Q: What does MS-PBEl give for Ca2MgAg4Al3 in P-4m2 (remark: doubtful: it includes the strain energy of another functional's geometry)?
A: The formation energy is -0.28 eV per atom.

In the lab, In2O3 (R-3c) shows a formation enthalpy of -925.92 kJ/mol (α, 298 K).
Task: estimate the PBEsol result for corundum-type In2O3 in R-3c.
Answer: formation energy -1.66 eV per atom